{"compound": "ZrSiO4", "space_group": "I41/amd", "system": "F on O's site next to a vacancy of Si, in its lowest form at each charge", "method": "HSE06", "remark": "not checked against measurements", "(3-/0) CTL above the VBM [eV]": 2.69, "∂(ε(0/-3) − E_VBM)/∂P [meV/GPa]": 14, "pressure coefficient of E_C − ε(0/-3) [meV/GPa]": 13}
{"compound": "Sb_i in amorphous AlN", "system": "averaged over the lowest-energy site in each cell", "method": "DD-PBE0 on r2SCAN geometries", "remark": "not checked against measurements; a learned potential made the glass", "(2+/3+) CTL above the VBM [eV]": 1.01, "(+/2+) CTL above the VBM [eV]": 1.19, "(-/+) CTL above the VBM [eV]": 2.96}
{"compound": "corundum (Al2O3)", "system": "scandium dopant on an aluminum site (Sc_Al), N↑ − N↓ equivalent to 0 μB at q = 0 and 1 μB at q = -1", "method": "r2SCAN", "remark": "this method missed its lab check", "(-/0) CTL above the VBM [eV]": 6.87, "(-/0) CTL below the CBM [eV]": 0.28}
{"compound": "β-Ga2O3", "space_group": "C2/m", "system": "germanium–iron complex (Ge_Ga–Fe_Ga), most favourable atomic arrangement for each defect charge", "method": "HSE06", "remark": "its two charges lie on unlike sites or axes; not checked against measurements", "(0/+) CTL above the VBM [eV]": 3.29, "∂(ε(+1/0) − E_VBM)/∂P [meV/GPa]": 18, "pressure coefficient of E_C − ε(+1/0) [meV/GPa]": 28}
{"compound": "Zn2SnO4", "space_group": "P4122", "system": "interstitial Co", "method": "HSE06", "remark": "a lower state may be missing; less sure for a partly filled d or f shell; the host's gap may be too narrow; the guest may have taken a host atom's site; this method missed its lab check", "(2+/3+) CTL above the VBM [eV]": 1.35, "(2+/3+) CTL below the CBM [eV]": 1.96}
{"compound": "bixbyite In2O3", "space_group": "Ia-3", "system": "oxygen–hydrogen complex (O_i–H_i), spin magnetic moments of 0 and 1 μB in charge states +1 and 0, respectively, metastable in charge state +1", "method": "HSE06", "remark": "one charge is never the lowest (negative U)", "(0/+) CTL above the VBM [eV]": 1.77, "(0/+) CTL below the CBM [eV]": 0.84}
{"compound": "polar orthorhombic HfO2", "space_group": "Pca2_1", "system": "interstitial iron (Fe_i)", "method": "DD-RSH-CAM", "remark": "a lower state may be missing; less sure for a partly filled d or f shell; an unsure finite-size correction; the carriers may be the host's own; a charge may not be stable; this method missed its lab check", "(3+/6+) CTL above the VBM [eV]": 0.47, "(3+/6+) CTL below the CBM [eV]": 6.66}
{"compound": "alpha-GaN", "system": "hydrogen–indium complex (H_i–In_Ga), most favourable atomic arrangement for each defect charge", "method": "HSE06", "remark": "not checked against measurements", "(-/+) CTL above the VBM [eV]": 2.83, "∂(ε(+1/-1) − E_VBM)/∂P [meV/GPa]": 2, "pressure coefficient of E_C − ε(+1/-1) [meV/GPa]": 36}